Crystal & Symmetry & System & Method & Remark & Result \\
\hline
tetragonal P42/nmc HfO₂ with Sc and W substituting 6.25% and 3.12% of the cations, respectively & - & relaxed lattice parameters and positions (zero stress), one Hf₂₉Sc₂WO₆₄ SQS, no configurational averaging & r2SCAN+rVV10 & - & density 10.200 g/cm³; effective polar phonon frequency 163 cm-1 \\
NiAl & Pm-3m & randomly placed Al atoms on Ni sites, 11.8 per 100 lattice sites, or 24% of the Ni sites & GGA-PBEsol & a cell changed shape, which a film might not allow & density 5.11 g/cm³; volume change from the perfect crystal with as many sites (uncertain by 0.5 points or more) 8.8 % \\
amorphous phase of Ta₄N & - & nspin = 1 & PBEsol on rescaled r2SCAN cells & not checked against measurements; a learned potential made the glass & density 15.77 g/cm³ \\
amorphous W4N & - & - & r²SCAN & not checked against measurements; a learned potential made the glass & density 17.42 g/cm³; rough bulk modulus 300 GPa \\
wurtzite-type ZnO with sodium substituted on 8.33% and aluminum on 8.33% of the cation sites & - & relaxed lattice parameters and positions (zero stress), one Zn₄₀Na₄Al₄O₄₈ SQS, no configurational averaging & r2SCAN+rVV10 & - & density 5.256 g/cm³; effective polar phonon frequency (perpendicular to c) 392 cm-1; effective polar phonon frequency (along c) 368 cm-1 \\
solid WOCl4 & - & chain structure, space group I4, 1 formula unit per primitive cell & rev-vdW-DF2 & - & density 4.046 g/cm³; lattice constant a 8.489 Å; lattice constant c 3.891 Å; lowest optical phonon wavenumber at Γ 81 cm-1 \\
cubic copper & Fm3̄m & randomly placed interstitial O atoms, concentration of 12.0 per 100 host sites & GGA-PBEsol & - & density 8.63 g/cm³; volume change from the perfect crystal with as many sites (uncertain by 0.5 points or more) 11.4 % \\
Mn-doped tetragonal (P42/nmc) HfO₂ with Mn on 9.38% of cation sites and compensating vacancies on 4.69% of O sites & - & relaxed lattice parameters and positions (zero stress), one Hf₂₉Mn₃O₆₁ SQS, no configurational averaging & r2SCAN+rVV10 & the tetragonal cell is distorted, and is tetragonal only on average & density 10.030 g/cm³; effective polar phonon frequency 274 cm-1 \\
solid Zr2(dmap)2(OiPr)6 & - & molecular crystal, space group P-1, 2 formula units per primitive cell, an ordered model of a disordered crystal & rev-vdW-DF2 & - & density 1.338 g/cm³ \\
P42/nmc ZrO₂ containing 6.25 cation% La, 3.12 cation% Ge and compensating vacancies on 1.56% of O sites & - & relaxed lattice parameters and positions (zero stress), one Zr₂₉La₂GeO₆₃ SQS, no configurational averaging & r2SCAN+rVV10 & - & density 6.083 g/cm³; effective polar phonon frequency 238 cm-1 \\
hexagonal tantalum nitride & P6̄m2 & randomly placed O atoms on N sites, concentration 24% on the nitrogen sublattice, 11.8 per 100 sites overall & GGA-PBEsol & - & density 15.2 g/cm³; volume change from the perfect crystal with as many sites (uncertain by 0.5 points or more) 0.8 % \\
orthorhombic nickel monosilicide & Pnma & randomly placed interstitial H atoms, concentration of 12.0 per 100 host sites & GGA-PBEsol & - & density 5.92 g/cm³; volume change from the perfect crystal with as many sites (uncertain by 0.5 points or more) 3.2 % \\
solid Tl(Me)3 & - & molecular crystal, space group P-1 & rev-vdW-DF2 & - & density 3.048 g/cm³ \\
anion-substituted WZ AlN ([As] = 4.17% of anions) & - & Al₄₈N₄₆As₂ supercell, zero stress & r2SCAN+rVV10 & - & density 3.367 g/cm³; effective polar phonon frequency (perpendicular to c) 656 cm-1; effective polar phonon frequency (along c) 592 cm-1 \\
monoclinic Hf₀.₅Zr₀.₅O₂, space group P21/c & - & in-plane lattice fixed to the polar phase's (011) plane at -3% biaxial strain, most stable orientation of this phase, one Hf₁₆Zr₁₆O₆₄ special quasirandom structure & r2SCAN+rVV10 & - & density 7.911 g/cm³; effective polar phonon frequency 335 cm-1 \\
LiAl in the amorphous state & - & quenched from the melt & GGA-PBEsol & a learned potential made the glass & density 1.63 g/cm³; volume change from the Fd-3m crystal with as many atoms (uncertain by 0.5 points or more) 8.4 % \\